Simulation summary

1. RaPdTl (P6̄2m, no. 189): PBEsol with the coupling to phonons Sommerfeld coefficient γ 6.83 mJ/(mol K²)
2. SrMg (Pm3̄m, no. 221): PBEsol with the coupling to phonons Sommerfeld coefficient γ 5.88 mJ/(mol K²)
3. La₂CuSi₃ (P6̄m2, no. 187): PBEsol with the coupling to phonons Sommerfeld coefficient γ 10.98 mJ/(mol K²)
4. ReB₃ (P6̄m2, no. 187): PBEsol with the coupling to phonons Sommerfeld coefficient γ 1.89 mJ/(mol K²)
5. LiLuHg₂ (Fm3̄m, no. 225): PBEsol with the coupling to phonons Sommerfeld coefficient γ 10.16 mJ/(mol K²)
6. BeScBr (P-3m1): PBEsol with the coupling to phonons Sommerfeld coefficient γ 6.96 mJ/(mol K²)
7. InPb (I4₁/amd, no. 141): PBEsol with the coupling to phonons Sommerfeld coefficient γ 5.00 mJ/(mol K²)
8. HfHg (P4/nmm, no. 129): PBEsol with the coupling to phonons Sommerfeld coefficient γ 7.12 mJ/(mol K²)
9. ThSnSb (P4/nmm, no. 129): PBEsol with the coupling to phonons Sommerfeld coefficient γ 6.76 mJ/(mol K²)
10. CaSnH (P4/nmm, no. 129): PBEsol with the coupling to phonons Sommerfeld coefficient γ 1.69 mJ/(mol K²)
11. LiAuGe (F4̄3m, no. 216): PBEsol with the coupling to phonons Sommerfeld coefficient γ 4.90 mJ/(mol K²)
12. ScIr2Si2 (I4/mmm): PBEsol with the coupling to phonons Sommerfeld coefficient γ 6.64 mJ/(mol K²)
13. Lu2RuZn (Fm-3m): PBEsol with the coupling to phonons Sommerfeld coefficient γ 7.54 mJ/(mol K²)
14. LaPd₂SiP (I4mm, no. 107): PBEsol with the coupling to phonons Sommerfeld coefficient γ 6.29 mJ/(mol K²)
15. HfTiGaC (P3̄m1, no. 164): PBEsol with the coupling to phonons Sommerfeld coefficient γ 3.52 mJ/(mol K²)
16. LiYCSe (C2/m): PBEsol with the coupling to phonons Sommerfeld coefficient γ 3.67 mJ/(mol K²)